First-principles data

Compound, Symmetry, Method, Result
Y2Cu2Ga, "Cmmm, #65", GGA-PBEsol, density of states within about 0.2 eV of the Fermi level 0.704 states/eV per atom
SrCa2Au, "P4/mmm, #123", r²SCAN, density of states within about 0.4 eV of the Fermi level 0.835 states/eV per atom